| Crystal | Symmetry | Functional | Zr–neighbour distance averaged over the 3 closest atoms [Å] |
|---|---|---|---|
| monoclinic HfZrN | P2/m, No. 10 | r2SCAN meta-GGA | 2.291 |